DFT results

Compound; Symmetry; Theory; Result
Pd6Sn2Ge; P-62m; r²SCAN; computed bandgap energy 0.00 eV
As2 Au2 Ba1 Ca1(031) slab; #58; r²SCAN+rVV10; surface energy per unit area 0.78 J/m^2
Al1 I1 O1; #29; derived from diffusion Monte Carlo on cohesion (with LDA's fixed nodes) and from the RPA on formation and cohesion (on r²SCAN's orbitals); RPA underestimation of the cohesive energy 0.23 eV per atom
Ca1 Ge4 In3; #13; r²SCAN; "theoretical density 5.66 g cm⁻³; decomposition energy (negative if stable) 48 meV atom⁻¹; cohesive energy Ec 3.28 eV per atom; density of states at the Fermi level 0.20 per eV per atom"